First-principles data

## orthorhombic Si2TiZr [Pmn21], (100) face, t_film = 7.5 Å
DFT-LDA results
work function Φ: 4.0 eV

## orthorhombic Ru5Si3 [Pbam], (100) face, t_film = 13.0 Å
DFT-LDA results
work function Φ: 4.8 eV

## Zr3RuW2Si3, (010) film, about 12 Å thick ({10-10} on the underlying hexagonal axes), with Pt for the outermost Si
DFT (PBE) results
work function Φ: 4.1 eV

## LuReNiAl [F-43m], (110) surface, 6.7 Å film
DFT (PBE) results
work function Φ: 3.8 eV

## tetragonal O4TiV [P-421m], (100) face, t_film = 4.6 Å
PW91 results
work function Φ: 5.1 eV

## cubic copper (Cu) [Fm-3m], (110) face, t_film = 3.9 Å
DFT (PBEsol) results
work function Φ: 4.5 eV
lab value: work function = 4.48 eV (fcc, single crystal, (110) face, photoemission)

## orthorhombic GePt2Si [Pmma], (100) face, t_film = 7.5 Å
DFT (PBE) results
work function Φ: 4.9 eV

## tetragonal HfN3Zr2 [I4/mmm], (001) face, t_film = 20.6 Å
DFT (PBEsol) results
work function Φ: 2.3 eV

## orthorhombic C2HfTi [Pmmn], (010) face, t_film = 6.8 Å
DFT (PBEsol) results
work function Φ: 4.1 eV

## monoclinic Bi4GeSe8Sn [Cm], atomically thin sheet, 2 monolayers
PBE+D3(BJ) results
remark: doubtful
work function Φ: 5.6 eV

## monoclinic GeMoSi3Ti [C2], (100) face, t_film = 4.1 Å
DFT (PBEsol) results
work function Φ: 4.7 eV

## O3-NaCoO2 [R-3m], (11-20) surface, 8.7 Å film
DFT (PBEsol) results
work function Φ: 3.3 eV

## bcc tantalum, (110) face, t_film = 9.4 Å
DFT (PBE) results
work function Φ: 4.8 eV
lab value: work function = 4.8 eV (bcc, single crystal, (110) face, thermionic emission)

## hexagonal Laves phase Be2V, (10-10) face, t_film = 7.5 Å
DFT (PBEsol) results
work function Φ: 4.2 eV

## tetragonal Cu3Se2 [P-421m], (100) face, t_film = 6.2 Å
DFT (PBEsol) results
work function Φ: 5.4 eV

## monoclinic CNTi2V2 [C2/m], (100) face, t_film = 3.4 Å
DFT (PBEsol) results
work function Φ: 3.5 eV